Simulation summary

formula	space group	theory	degree of spin polarisation of a current flowing in the best direction [%]	maximum altermagnetic spin splitting [eV]	mean altermagnetic spin-splitting energy ⟨ΔE⟩ [eV]	energy of the lowest non-altermagnetic order relative to the lowest altermagnetic order [meV per magnetic atom]
NaTcF5	C2/c	r2SCAN	0.0	0.00	0.000	-0.2
vanadium antimonate	I41md	r2SCAN+U	0.0	0.00	0.000	-27.5